Computed values

| compound | symmetry | system | functional | remark | result |
|---|---|---|---|---|---|
| Al₇BN₈ | Cm | molybdenum atom occupying an aluminum lattice site (Mo_Al), ordered alloy, Wyckoff position 4b, coordinated by 4 N at an average distance of 1.90 Å | DD-RSH-CAM | - | shortest Mo–N bond length, q = 0 1.99 angstrom; off-center distance of the Mo dopant, charge state 0 0.21 angstrom; shortest Mo–N bond length, q = -1 2.10 angstrom; off-center distance of the Mo dopant, charge state -1 0.30 angstrom; shortest Mo–N bond length, q = -2 2.10 angstrom; off-center distance of the Mo dopant, charge state -2 0.31 angstrom |
| Al₃YN₄ | Cm | molybdenum atom occupying an yttrium lattice site (Mo_Y), atomically ordered alloy | r2SCAN | this charge state isn't settled | shortest Mo–N bond length, q = 0 1.97 angstrom; off-center distance of the Mo dopant, charge state 0 0.23 angstrom |